DFT results

With r2SCAN, we obtain for ClCs$_{2}$I$_{3}$Zn (Immm) a minimum optical phonon frequency ω$_{min}$ at the Γ point (imaginary modes negative) of -122.2 cm^-1, an orientationally averaged electronic relative permittivity ε$_{r}$,∞ of 3.507 and a n$_{∞}$ (orientational average) of 1.873.